cyclo[CH(SiI)CHCHCHCH]* → cyclo[CH(Si)CHCHCHCH]* + I* on Ni/Si-terminated NiSi(111)
functional: harmonic transition-state theory on r²SCAN+rVV10//rev-vdW-DF2
remark: the same calculation in rev-vdW-DF2 missed its lab check on barriers; the surface itself rearranges
lg(k_fwd/s⁻¹) at 200 °C: 11.4
lg(k_fwd/s⁻¹) at 300 °C: 11.7
lg(k_fwd/s⁻¹) at 400 °C: 11.8
log10 of the reverse rate constant in s⁻¹ at 300 °C, per site at unit coverages: 4.4